Computed values

* amorphous Ga-Zn-O with Ga:Zn = 1:1, Zn atom (neighbours O at 1.91, 1.96, 2.03 and 2.05 Å; nearest metal Zn at 2.80 Å), defect-free, quenched sample 7: r2SCAN ΔSCF (remark: not checked against measurements; a learned potential made the glass) E<sub>B</sub>(Zn 2p) − ⟨E<sub>B</sub>(Zn 2p, defect-free film)⟩ -0.06 eV
* zinc oxide (ZnO), Ag–Mg complex (Ag<sub>Zn</sub>–Mg<sub>Zn</sub>), charge 0, spin 1/2, about C1 symmetry, nucleus: Ag with 4 O at 2.08 to 2.29 Å, part of the defect and with the most spin: DFT-HSE06 (remark: transition-metal guests' couplings missed their lab check; the orbital term is left out, and may be large) principal ¹⁰⁷Ag hyperfine coupling constant of smallest magnitude 6.35 MHz, intermediate-magnitude principal value of the ¹⁰⁷Ag hyperfine tensor 70.8 MHz, ¹⁰⁷Ag HFC tensor eigenvalue with the largest absolute value 99.8 MHz, core-polarisation contribution to the isotropic ¹⁰⁷Ag hyperfine constant 16.4 MHz
* amorphous multicomponent oxide with In, Ga and Zn cations in a mole ratio of 10:1:1, In atom (bonded to 5 O; 3.28 Å from the defect) at an O vacancy (charge +2; the missing O was bonded to 2 In and 1 Ga; nearest metals Ga at 1.3 Å, In at 2.4 Å, In at 2.5 Å, Zn at 2.9 Å and In at 3.3 Å): HSE06 on r2SCAN geometries (remark: such values missed their lab check, which had only other elements; a learned potential made the glass; includes a lasting rearrangement of the glass) C_Q (e²qQ/h) of ¹¹⁵In 257 MHz
* non-crystalline InGaZnO<sub>4</sub> formed by cooling at 270 kelvin per picosecond, O atom (neighbours Ga at 1.78 Å (which has 4 O), Ga at 1.95 Å (5 O), Ga at 1.96 Å (5 O)), defect-free, quenched sample 7, 1 eV broadening, energy scale calibrated to ZnO's measured peak: r2SCAN with half a core hole (remark: not checked against measurements; a learned potential made the glass) oxygen K-edge photoabsorption cross section at peak 1 of 4 1.12 Mb, O K-edge XAS peak cross-section (peak 2 of 4) 1.01 Mb, peak absorption cross section σ<sub>peak</sub> at the oxygen K edge (3rd peak out of 4) 0.94 Mb, O K-edge XAS peak cross-section (peak 4 of 4) 0.48 Mb